Computed values

Q: What does optB88-vdW give for PtMoTe4 in P-3m1, No. 164 (remark: doubtful)?
A: The density of states within about 0.2 eV of the Fermi level is 0.568 states/eV per atom.

Task: estimate the DFT-r2SCAN result for CuGe3Te4 in Cmmm (+1.6% uniaxial strain along [001]).
Answer: density of states within about 0.2 eV of the Fermi level 0.412 states/eV per atom

Q: What does DFT-PBE give for In2S2Te in I4/mmm, No. 139?
A: The density of states within about 0.2 eV of the Fermi level is 0.848 states/eV per atom.

Task: estimate the RPBE result for a two-dimensional crystal of MnHfPTe2.
Answer: density of states within about 0.2 eV of the Fermi level 0.404 states/eV per atom and largest spin moment on one atom 3.398 μB

Q: What does DFT-PBEsol give for CoCuSn2 in P-3m1, No. 164?
A: The density of states within about 0.2 eV of the Fermi level is 0.632 states/eV per atom and the mean Fermi velocity is 5.449 10⁵ m/s.

Q: What does DFT-PBEsol give for MnCoNi2 in Pmmm, No. 47 (remark: not the ground state)?
A: The density of states within about 0.2 eV of the Fermi level is 1.249 states/eV per atom, the mean Fermi velocity is 2.082 10⁵ m/s, the spin polarisation near the Fermi level is 7.61 % and the largest spin moment on one atom is 2.532 μB.

Q: What does LAK give for Ag6InSn in P4/mmm, No. 123 (remark: doubtful)?
A: The density of states within about 0.2 eV of the Fermi level is 0.325 states/eV per atom.

Task: estimate the DFT-PBEsol result for LaRu2P2 in I4/mmm, No. 139.
Answer: density of states within about 0.2 eV of the Fermi level 0.545 states/eV per atom

Q: What does DFT-PBE give for WMo2 in Fmmm, No. 69 (+1% biaxial strain in the (100) plane)?
A: The density of states within about 0.2 eV of the Fermi level is 0.558 states/eV per atom, the mean Fermi velocity is 7.395 10⁵ m/s, the energy relative to the unstrained cell is 5.013 meV/atom and the mean in-plane stress, positive in tension is 5.195 GPa.

Task: estimate the WC result for ordered Si0.5Sn0.5 in P3m1, No. 156.
Answer: density of states within about 0.2 eV of the Fermi level 0.176 states/eV per atom

Q: What does DFT-PBEsol give for NaCu2 in Fd-3m, No. 227 (on the lattice of NaPt2)?
A: The density of states within about 0.2 eV of the Fermi level is 0.314 states/eV per atom, the shear modulus (Hill average) is 24.22 GPa, the Young's modulus (Hill average) is 57.99 GPa, the elastic constant C11 is 61.19 GPa, the elastic constant C12 is 17.31 GPa and the elastic constant C44 is 25.87 GPa.

Q: What does PW91 give for Fe2RhCo in Cmmm, No. 65 (+1% biaxial strain in the (100) plane)?
A: The density of states within about 0.2 eV of the Fermi level is 0.897 states/eV per atom, the spin polarisation near the Fermi level is -62.24 % and the largest spin moment on one atom is 2.940 μB.